Calculated properties

Within PBEsol, TaVO4 (space group #47) is found to have a calculated E_gap of 0.00 eV.